Calculated properties

formula, symmetry, case, functional, remark, spin-up minus spin-down p occupation in the atom's PAW sphere [electrons]
MgO, -, "Ag-for-Mg substitution (Ag_Mg), charge +2, spin 1/2, about D4h symmetry, nucleus: O with 5 Mg at 2.11 to 2.13 Å and 1 Ag at 2.17 Å, 2.17 Å from the atom with the most spin, mean of 2 alike", DFT-HSE06, -, 0.214
rutile GeO2, P42/mnm, "Cr on Ge's site, charge +1, spin 1/2, about D2h symmetry, nucleus: O with 1 Cr at 1.84 Å and 2 Ge at 1.90 to 1.96 Å, 1.84 Å from the atom with the most spin, mean of 4 alike", DFT-HSE06, -, -0.063
α-quartz SiO₂, -, "Al-S pair (Al_Si–S_O), charge +2, spin 1/2, about C1 symmetry, nucleus: O with 2 Si at 1.59 to 1.64 Å, 3.05 Å from the atom with the most spin", DFT-HSE06, -, 0.008
AlN, -, "Tc-for-Al substitution (Tc_Al), charge +1, spin 1/2, about Cs symmetry, nucleus: N with 3 Al at 1.90 to 1.92 Å and 1 Tc at 1.96 Å, 1.96 Å from the atom with the most spin, mean of 2 alike", DFT-HSE06, -, 0.006
beta-Ga2O3, C2/m, "Fe on Ga's site, charge -1, spin 2, on the Ga site with 6 O at a mean 2.00 Å, about Cs symmetry, nucleus: O with 2 Ga at 1.80 to 1.89 Å and 1 Fe at 2.08 Å, 2.08 Å from the atom with the most spin, mean of 2 alike", DFT-HSE06, -, 0.031
α-Al2O3, R-3c, "Ca on Al's site next to La on Al's site, charge 0, spin 1/2, about C1 symmetry, nucleus: O with 3 Al at 1.86 to 1.96 Å and 1 Ca at 2.47 Å, with the most spin", DFT-HSE06, -, 0.409
rutile TiO₂, -, "Rh-for-Ti substitution (Rh_Ti), charge 0, spin 1/2, about C2h symmetry, nucleus: O with 2 Ti at 1.93 to 1.98 Å and 1 Rh at 1.98 Å, 1.98 Å from the atom with the most spin, mean of 2 alike", DFT-HSE06, -, 0.034
bixbyite In2O3, Ia-3, "Ga on In's site next to N on O's site, charge +2, spin 1/2, on the In site with 6 O at a mean 2.19 Å, about C1 symmetry, nucleus: O with 1 N at 1.36 Å and 2 In at 2.26 to 2.34 Å, 1.36 Å from the atom with the most spin", DFT-HSE06, -, 0.168
monoclinic ZrO2, P21/c, "Al on Zr's site next to Cl on O's site, charge +1, spin 1/2, on the O site with 3 Zr at a mean 2.09 Å, about C1 symmetry, nucleus: O with 3 Zr at 2.17 to 2.24 Å, with the most spin", DFT-HSE06, this charge is never the stable one, 0.654
HfO₂, Pca2₁, "Si-H pair (Si_Hf–Hᵢ), charge 0, spin 1/2, about C1 symmetry, nucleus: O with 1 H at 1.00 Å and 3 Hf at 2.16 to 2.26 Å, 2.8 Å from the atom with the most spin", DFT-HSE06, this charge is never the stable one; the electron may be partly the host's own, 0.074
GaN, -, "As-Mn pair (As_N–Mn_Ga), charge 0, spin 2, about C3v symmetry, nucleus: N with 4 Ga at 1.99 to 2.01 Å, 2.54 Å from the atom with the most spin", DFT-HSE06, -, 0.009
wurtzite ZnO, P63mc, "Ag on Zn's site next to In on Zn's site, charge +1, spin 1/2, about C1 symmetry, nucleus: O with 3 Zn at 1.97 to 1.98 Å and 1 Ag at 2.19 Å, 2.19 Å from the atom with the most spin", DFT-HSE06, -, 0.160
bixbyite Y₂O₃, -, "Bi-for-Y substitution (Bi_Y), charge -3, spin 1/2, on the Y site with 6 O at a mean 2.28 Å, about C1 symmetry, nucleus: O with 3 Y at 2.20 to 2.26 Å and 1 Bi at 2.36 Å, 2.36 Å from the atom with the most spin", DFT-HSE06, this charge is never the stable one, 0.033
HfZrO4, Pc, "Al on Zr's site next to La on Hf's site, polar orthorhombic phase, Hf and Zr in alternate (001) planes, charge -1, spin 1/2, about C1 symmetry, nucleus: O with 1 O at 2.11 Å, 1 Zr at 2.12 Å and 2 Hf at 2.13 to 2.17 Å, 2.11 Å from the atom with the most spin", DFT-HSE06, this charge is never the stable one, 0.398
hexagonal La2O3, P-3m1, "Ni on La's site, charge +1, spin 2, about Cs symmetry, nucleus: O with 1 Ni at 1.86 Å and 3 La at 2.52 to 2.67 Å, 1.86 Å from the atom with the most spin, mean of 2 alike", DFT-HSE06, "a lower, rearranged state exists", 0.233
Si₂N₂O, Cmc2₁, "Co-for-Si substitution (Co_Si), charge +1, spin 3, about C1 symmetry, nucleus: N with 2 Si at 1.75 to 1.76 Å and 1 Co at 1.90 Å, 1.9 Å from the atom with the most spin", DFT-HSE06, -, 0.523